crystal & space group & system & theory & remark & result \\
\hline
BaMnO$_8$S$_2$ & #148 & - & MACE-MPA-0 (machine-learned potential) & - & Voigt–Reuss–Hill shear modulus 28.41 GPa; Hill Young's modulus E$_H$ 71.47 GPa; second-order elastic constant C$_{11}$ 95.17 GPa; second-order elastic constant C$_{12}$ 31.57 GPa; second-order elastic constant C$_{13}$ 33.06 GPa; second-order elastic constant C$_{33}$ 64.07 GPa \\
AlIn$_3$NP$_3$ & #38 & - & PBEsol & - & Voigt–Reuss–Hill shear modulus 32.82 GPa; Hill Young's modulus E$_H$ 86.23 GPa; Poisson's ratio (Hill) 0.314; Vickers hardness H$_V$ from an empirical formula 4.955 GPa; polycrystalline longitudinal sound velocity 5.070 km s⁻¹; polycrystalline transverse sound velocity 2.641 km s⁻¹ \\
Al$_2$MoRh$_3$ & #123 & - & PBEsol & - & Voigt–Reuss–Hill shear modulus 135.0 GPa; Hill Young's modulus E$_H$ 341.0 GPa; second-order elastic constant C$_{11}$ 438.0 GPa; second-order elastic constant C$_{12}$ 115.8 GPa; second-order elastic constant C$_{13}$ 174.6 GPa; second-order elastic constant C$_{33}$ 354.4 GPa \\
In$_3$Os & #136 & - & SevenNet-0 (machine-learned potential) & - & Voigt–Reuss–Hill shear modulus 16.02 GPa; Hill Young's modulus E$_H$ 45.06 GPa; second-order elastic constant C$_{11}$ 99.75 GPa; second-order elastic constant C$_{12}$ 79.78 GPa; second-order elastic constant C$_{13}$ 70.07 GPa; second-order elastic constant C$_{33}$ 90.02 GPa \\
Al$_4$Pt$_2$Ti & #166 & - & SevenNet-l3i5 (machine-learned potential) & - & Voigt–Reuss–Hill shear modulus 41.56 GPa; Hill Young's modulus E$_H$ 113.6 GPa; second-order elastic constant C$_{11}$ 187.5 GPa; second-order elastic constant C$_{12}$ 121.6 GPa; second-order elastic constant C$_{13}$ 102.1 GPa; second-order elastic constant C$_{33}$ 252.9 GPa \\
MgS$_5$SeZn$_5$ & #156 & - & SevenNet-l3i5 (machine-learned potential) & - & Voigt–Reuss–Hill shear modulus 25.71 GPa; Hill Young's modulus E$_H$ 68.15 GPa; second-order elastic constant C$_{11}$ 106.3 GPa; second-order elastic constant C$_{12}$ 47.23 GPa; second-order elastic constant C$_{13}$ 40.75 GPa; second-order elastic constant C$_{33}$ 114.8 GPa \\
AuCu$_3$Sr$_4$ & #25 & - & PET-OMat-S (machine-learned potential) & - & Voigt–Reuss–Hill shear modulus 15.08 GPa; Hill Young's modulus E$_H$ 38.72 GPa; Poisson's ratio (Hill) 0.284; polycrystalline longitudinal sound velocity 3.066 km s⁻¹; polycrystalline transverse sound velocity 1.685 km s⁻¹; Debye temperature from elastic constants 182.3 K \\
Co9B2Ge4 & I-42m & - & SevenNet-0 (machine-learned potential) & - & Voigt–Reuss–Hill shear modulus 52.54 GPa; Hill Young's modulus E$_H$ 144.2 GPa; second-order elastic constant C$_{11}$ 285.7 GPa; second-order elastic constant C$_{12}$ 174.5 GPa; second-order elastic constant C$_{13}$ 134.9 GPa; second-order elastic constant C$_{33}$ 244.4 GPa \\
MgPbSn$_2$Te$_4$ & #10 & - & PET-MAD-S 1.6 (machine-learned potential) & - & Voigt–Reuss–Hill shear modulus 22.78 GPa; Hill Young's modulus E$_H$ 57.65 GPa; Poisson's ratio (Hill) 0.266; polycrystalline longitudinal sound velocity 3.340 km s⁻¹; polycrystalline transverse sound velocity 1.887 km s⁻¹; Debye temperature from elastic constants 197.3 K \\
InO$_3$Ti$_4$ & #194 & keeping the Ti$_4$InN$_3$ lattice & MACE-MPA-0 (machine-learned potential) & - & Voigt–Reuss–Hill shear modulus 58.72 GPa; Hill Young's modulus E$_H$ 156.2 GPa; second-order elastic constant C$_{11}$ 196.8 GPa; second-order elastic constant C$_{12}$ 102.7 GPa; second-order elastic constant C$_{13}$ 132.1 GPa; second-order elastic constant C$_{33}$ 299.3 GPa \\
AgMnTe$_2$ & #8 & - & MACE-MPA-0 (machine-learned potential) & doubtful & Voigt–Reuss–Hill shear modulus 9.32 GPa; Hill Young's modulus E$_H$ 26.02 GPa; Poisson's ratio (Hill) 0.397; polycrystalline longitudinal sound velocity 2.932 km s⁻¹; polycrystalline transverse sound velocity 1.214 km s⁻¹; Debye temperature from elastic constants 135.6 K \\
GaS$_3$Sc$_3$Se$_3$ & #146 & - & MACE-MPA-0 (machine-learned potential) & - & Voigt–Reuss–Hill shear modulus 26.66 GPa; Hill Young's modulus E$_H$ 70.58 GPa; second-order elastic constant C$_{11}$ 103.1 GPa; second-order elastic constant C$_{12}$ 50.77 GPa; second-order elastic constant C$_{13}$ 46.37 GPa; second-order elastic constant C$_{33}$ 107.6 GPa \\
NaSbSe$_2$ & #166 & - & PET-OMat-S (machine-learned potential) & - & Voigt–Reuss–Hill shear modulus 20.12 GPa; Hill Young's modulus E$_H$ 50.86 GPa; second-order elastic constant C$_{11}$ 72.29 GPa; second-order elastic constant C$_{12}$ 21.60 GPa; second-order elastic constant C$_{13}$ 22.27 GPa; second-order elastic constant C$_{33}$ 50.59 GPa \\
AuFeNi$_2$ & #166 & - & PET-OMat-S (machine-learned potential) & - & Voigt–Reuss–Hill shear modulus 45.82 GPa; Hill Young's modulus E$_H$ 125.6 GPa; second-order elastic constant C$_{11}$ 233.8 GPa; second-order elastic constant C$_{12}$ 138.6 GPa; second-order elastic constant C$_{13}$ 115.5 GPa; second-order elastic constant C$_{33}$ 249.4 GPa \\
Hg$_2$Mg$_2$SSe$_3$ & #156 & - & PBEsol & - & Voigt–Reuss–Hill shear modulus 14.17 GPa; Hill Young's modulus E$_H$ 38.91 GPa; second-order elastic constant C$_{11}$ 72.56 GPa; second-order elastic constant C$_{12}$ 44.99 GPa; second-order elastic constant C$_{13}$ 36.82 GPa \\
O$_8$SbSiSrV & #143 & - & PET-OMat-S (machine-learned potential) & - & Voigt–Reuss–Hill shear modulus 26.57 GPa; Hill Young's modulus E$_H$ 66.50 GPa; second-order elastic constant C$_{11}$ 77.75 GPa; second-order elastic constant C$_{12}$ 20.75 GPa; second-order elastic constant C$_{13}$ 34.17 GPa; second-order elastic constant C$_{33}$ 67.30 GPa \\